r²SCAN+D3(BJ)-ATM predicts that a neutral V_{Ca} center in Zn2Ag2Ca (I4/mmm) (25 atoms per supercell) has a DOS near EF (about ±0.4 eV) of 0.404 states/eV per atom.

PBEsol gives Ga3NiRh2 (P4/mmm) a DOS near EF (about ±0.4 eV) of 0.461 states/eV per atom.

optB88-vdW gives a neutral V_{Mo} center (15-fold site) in NiMo9Si6 (C2) (32 atoms per supercell) a DOS near EF (about ±0.4 eV) of 0.648 states/eV per atom.

HSE06 gives Mg4AuZn3 (R-3m) a DOS near EF (about ±0.4 eV) of 0.268 states/eV per atom.

PBEsol gives Ir3Ta2Mg2 (R-3m) a DOS near EF (about ±0.4 eV) of 0.390 states/eV per atom.

PBEsol predicts that a neutral Hf vacancy (site 4 of 6) in Hf6NbC4N3 (Cm) (42-atom cell) has a DOS near EF (about ±0.4 eV) of 0.274 states/eV per atom.

rVV10 predicts that Bi substituting for Se in 1T-VSe2 (P-3m1) (1 in 18) has a DOS near EF (about ±0.4 eV) of 0.699 states/eV per atom, a spin polarization near the Fermi level of 5.93 %, a net spin magnetisation per cell of 5.038 Bohr magnetons and a largest local magnetic moment (spin contribution) of 1.128 Bohr magnetons.

PBEsol gives an Al_{Ga} center in GaZn3Sr (I4mm) (1 out of 5) a DOS near EF (about ±0.4 eV) of 0.444 states/eV per atom.

PBEsol gives Mn substituting for Zr (site 1 of 2) in Zr3NbC4 (Cmmm) (1 in 12) a DOS near EF (about ±0.4 eV) of 0.286 states/eV per atom, a spin polarization near the Fermi level of -0.02 %, a net spin magnetisation per cell of 2.509 Bohr magnetons and a largest local magnetic moment (spin contribution) of 2.498 Bohr magnetons.

AM05 predicts that a Nb_{V} center (site 2 of 3) in V5Ba5O14 (P-3m1) (1 out of 5) has a DOS near EF (about ±0.4 eV) of 0.384 states/eV per atom, a spin polarization near the Fermi level of 51.54 %, a net spin magnetisation per cell of 4.986 Bohr magnetons and a largest local magnetic moment (spin contribution) of 1.628 Bohr magnetons.

AM05 gives Y4C5 (Pbam) (remark: doubtful: the cell's symmetry or starting geometry may have kept it from a lower structure) a DOS near EF (about ±0.4 eV) of 0.362 states/eV per atom.

v2-sregTM gives a neutral V_{Zr} center in RuZr2Ge2 (P4/mbm) (30 atoms per supercell) a DOS near EF (about ±0.4 eV) of 0.519 states/eV per atom.

r2SCAN predicts that Ag3Ni6NbTi5 (Cm) (dopants on nearby sites) has a DOS near EF (about ±0.4 eV) of 0.782 states/eV per atom.

r²SCAN+SOC gives BiIn5Ag2Ni2 (P3m1) a DOS near EF (about ±0.4 eV) of 0.405 states/eV per atom.

HSE03 gives CuBa2O2F2 (I4/mmm) a DOS near EF (about ±0.4 eV) of 0.096 states/eV per atom.

LDA gives a Cd_{Cu} center (site 1 of 2) in Cu2AgO4 (P-1) (dopant: Cd, 12.5%) a DOS near EF (about ±0.4 eV) of 0.391 states/eV per atom.